First-principles data

Compound & Symmetry & Case & Functional & Remark & Result \\
\hline
intermetallic RhAg3Zn4 & P4/mmm & neutral Zn antisite on the Rh site (Zn_Rh), relative to the pure elements, supercell of 32 atoms & mBEEF & doubtful: it includes the strain energy of another functional's geometry & ΔE_f 1.0 eV \\
intermetallic FeNi5 & Cmmm & - & LDA & - & D(E) averaged from about 0.2 eV below to about 0.2 eV above E_F 0.991 states/eV per atom; spin polarization near the Fermi level -67.83 %; maximum local spin moment 2.763 Bohr magnetons \\
intermetallic RhCo3Pt & - & film, in (11-20) orientation,, ~8 Å thick, outermost Rh replaced by Ni & r²SCAN & - & D(E) averaged from about 0.2 eV below to about 0.2 eV above E_F 0.855 states/eV per atom; spin polarization near the Fermi level -63.52 %; maximum local spin moment 2.140 Bohr magnetons \\
intermetallic Sc3HfCu2 & P4/mmm & - & PET-OMat-S (machine-learned potential) & - & E_form -0.2 eV/atom \\
La2Cd2PSbO2 & P4mm & substitutional F on the O site (F_O), 1 in every 8 substituted & HSE06 & - & computed max. energy gap near E_F 1.115 eV; computed energy gap between occupied and unoccupied states 0.000 eV \\
Cu3AsS4 & P-43m & Ir substituting for Cu, 1 in 12 & optPBE-vdW & doubtful: it includes the strain energy of another functional's geometry & substitution energy 1.1 eV \\
In5Ga3P3As5 & Pmm2 & neutral As antisite on the In site (As_In) (next to 2 As and 2 P), 32-atom simulation cell & GGA-PBEsol & - & computed energy gap between occupied and unoccupied states 0.000 eV \\
(001)-oriented intermetallic Co4Ni surface & Immm & thickness t = 12.2 Å & MEAM (force field) & - & surface energy per unit area 1.9 J/m2 \\
TaN & P-62m & (10-10) surface, 12.0 Å film & GGA-PBEsol & - & D(E) averaged from about 0.2 eV below to about 0.2 eV above E_F 0.343 states/eV per atom \\
ThTlTe2Cl & P-1 & - & HSE06 & - & computed max. energy gap near E_F 1.984 eV; computed energy gap between occupied and unoccupied states 1.984 eV \\
(110)-oriented intermetallic RuNiCuAl2 surface & I4mm & thickness t = 4.2 Å & AM05 & doubtful: it includes the strain energy of another functional's geometry & surface energy per unit area 2.4 J/m2 \\
SrCuTeF & P4/nmm & substitutional Sb on the Te site (Sb_Te), 1 in every 8 substituted & GGA-PBEsol & doubtful & total spin moment per cell 0.323 Bohr magnetons; maximum local spin moment 0.042 Bohr magnetons \\
TaV3Ga2C2 & P3m1 & (11-20) surface, 5.9 Å film & HSE06 & - & D(E) averaged from about 0.2 eV below to about 0.2 eV above E_F 0.449 states/eV per atom \\
hafnium ruthenium nickel silicide HfRuNiSi2 & I-4m2 & - & BLYP & - & D(E) averaged from about 0.4 eV below to about 0.4 eV above E_F 0.473 states/eV per atom \\
Hf4Te3SH4Br4 & R3m & - & HSE06+D3 & - & formation energy referenced to the R3m phases of HfSHBr and HfTeHBr 2.366 meV/atom \\
RbK2TeH & P4/mmm & substitutional Br on the Te site (Br_Te), 1 in every 8 substituted & r²SCAN & doubtful: the result may have an error that comes from the set-up or the analysis & average distance from the impurity site to the 12 nearest atoms 3.753 Å \\
lithium copper silver oxide Li3CuAgO4 & Cm & - & AM05 & - & E_form -1.2 eV/atom \\
(10-10)-oriented rhombohedral sodium azide surface & - & thickness t = 8.4 Å & HSE12s & - & computed VBM–CBM gap 2.9 eV \\
lanthanum nickel platinum oxide La2NiPtO6 & P2_1/c & - & r²SCAN+rVV10 & - & maximum local spin moment 1.619 Bohr magnetons \\
intermetallic Co2PdPtNi8 & C2/m & - & HSE06 & doubtful & formation energy referenced to the Cmmm phases of CoPdNi4 and CoPtNi4 -25.92 meV/atom \\
intermetallic SrLa2Cu4Ag2 & Amm2 & - & r²SCAN & - & D(E) averaged from about 0.4 eV below to about 0.4 eV above E_F 0.596 states/eV per atom; formation energy referenced to the P6/mmm phases of SrLa2Cu6 and SrLa2Ag6 14.28 meV/atom \\
Y2ScInN4 & Pmm2 & - & HSE06 & - & E_form -1.3 eV/atom \\
copper monoxide (CuO) & P4_2/mmc & substitutional S on the O site (S_O), 1 in every 16 substituted & GAM & doubtful: a missing or small moment may come from starting with too little spin, or none & substitution energy 1.3 eV \\
WMoSSe3 & P2_1/m & - & GGA-PBEsol & - & computed VBM–CBM gap 0.8 eV \\
barium hafnium sulfide Ba2HfS4 & P2_1/m & substitutional P on the S site (P_S) (site 1 of 3), 1 in every 16 substituted & GGA-PBEsol & - & total spin moment per cell 1 Bohr magnetons; maximum local spin moment 0.431 Bohr magnetons \\
OsIn3 & P42/mnm & - & rSCAN & - & strong-absorption edge at α = 10 × 10⁴ cm⁻¹ 1.158 eV; 589 nm reflectivity 45.05 %; index of refraction n for 589 nm light 4.642; extinction coefficient at 589 nm 1.399; index of refraction n for 193 nm light 1.002; extinction coefficient at 193 nm 2.562 \\
intermetallic Zr3Nb2Sn3 & P6_3/mcm & - & HSE06 & - & D(E) averaged from about 0.4 eV below to about 0.4 eV above E_F 0.510 states/eV per atom \\
MgHgZnS3 & P3m1 & neutral Zn vacancy (site 2 of 2), 48-atom cell & r²SCAN & doubtful: the moment doesn't fit the electron count, so bands are partly filled on this k-mesh & total spin moment per cell 1.556 Bohr magnetons; maximum local spin moment 0.273 Bohr magnetons \\
AuSb2S2 & P2_1/m & freestanding sheet, 1 ML & r²SCAN+SOC & doubtful: it includes the strain energy of another functional's geometry & E_form -0.1 eV/atom \\
(100)-oriented intermetallic Sc3NiZn2 surface & Cmmm & thickness t = 11.6 Å & r²SCAN & - & WF 3.6 eV \\
lead niobium oxide Pb3Nb2O8 & R-3m & - & r²SCAN & - & average volume per atom 16 A^3/atom \\
Np4As3P & Im-3m & - & LDA (VWN) & - & D(E) averaged from about 0.4 eV below to about 0.4 eV above E_F 2.582 states/eV per atom; spin polarization near the Fermi level 86.80 %; maximum local spin moment 3.492 Bohr magnetons \\